Formula  System  Method  Remark  Solute segregation energy with respect to the most stable solute site in bulk Ru (negative for attraction) [eV]
interstitial O at the asymmetric 64° grain boundary (8 -9 1 12)/(3 2 -5 -18) in hcp Ru  site ranked 1 of 159 from the most stable by a learned potential, 0.8 solute atoms per nm²  PBEsol  not checked against measurements  -2.87